Calculated properties

1. amorphous gallium-zinc oxide (1:2 Ga:Zn), Zn atom (bonded to 4 O; 3.34 Å from the defect) at an O vacancy (charge +2; the missing O was bonded to 4 Zn; nearest metals Zn at 2.2 Å, Zn at 2.6 Å, Zn at 2.8 Å, Ga at 3.1 Å and Zn at 3.3 Å): DFT-r2SCAN (remark: such values missed their lab check; a learned potential made the glass; includes a lasting rearrangement of the glass) ⁶⁷Zn quadrupolar coupling constant C_Q 18.1 MHz, asymmetry parameter η of the electric field gradient tensor 0.51